Simulation summary

Na substituted at the W position in non-crystalline W39Si23N38, averaged over the different sites | r2SCAN (remark: not checked against measurements; a learned potential made the glass; only 2 sites gave a value; sites were chosen for an easy hop of the host's atom) | hopping barrier to a neighbouring vacant W site: 0.67 eV